DFT results

[r2SCAN meta-GGA] Ba2SeH2(10-11) surface (space group P-3m1), slab thickness = 13.9 Å: surface energy = 0.70 J/m2
[r2SCAN-L] AlPt2Cr (space group P4/mmm), Al-site Ga, Ga doping level: 25%: average DOS within approximately ±0.4 eV of the Fermi level = 0.527 states/eV per atom, spin polarisation in the vicinity of the Fermi level = 36.36 %, cell spin magnetic moment = 14.98 μ_B, maximum spin magnetic moment on a single atom = 3.340 μ_B
[rev-vdW-DF2] InBiSb2Te6 (space group Pm): volume per atom = 32.8 Å³/atom
[r2SCAN meta-GGA] Sn3In3Y10 (space group P-62m): cell parameter a = 8.965 angstrom, length of lattice vector c = 6.694 angstrom